{"compound": "Nb(110) with 3.3 F/nm² on the terrace", "system": "etch step *NbOF + *F → NbOF2(g) (the Nb is an adatom, and takes F from the terrace), 1.23 nm² slab cell", "method": "r2SCAN+rVV10", "remark": "its electronic state is in doubt", "q_TS(F) of the reacting atom (Bader) [e]": -0.80}
{"compound": "Mo(110) with 3.6 F per nm² on its terrace", "system": "etch step *MoO2 + *F → MoO2F(g) (the Mo is an adatom, and takes F from the terrace), 1.12 nm² cell", "method": "r2SCAN+rVV10", "q_TS(F) of the reacting atom (Bader) [e]": -0.75}
{"compound": "W(110) with 8.0 F/nm² on the terrace", "system": "etch step *WOF + *F → WOF2(g) (the W is an adatom, and takes F from the terrace), 1.13 nm² slab cell", "method": "r2SCAN+rVV10", "remark": "other bonds change too; the saddle may be that of another motion", "q_TS(F) of the reacting atom (Bader) [e]": -0.72}